Computed values

Crystal	System	Theory	Remark	Transition-state energy relative to the gas-phase molecule and pristine glass [eV]
MgSiO3 glass	reaction Si-O + NH3 → Si-NH2 + H-O of one molecule with one Si-O bond, for one representative 1.63 Å Si–O bond, attacked Si coordinated by 4 O, leaving O by 2 Si, Si–O–Si angle 125°	r2SCAN+rVV10	barely checked against measurements; a learned potential made the glass; other bonds change too; probably about 0.2 eV too low, to judge by coupled cluster on molecules; the search is unsure in glasses with a metal	2.75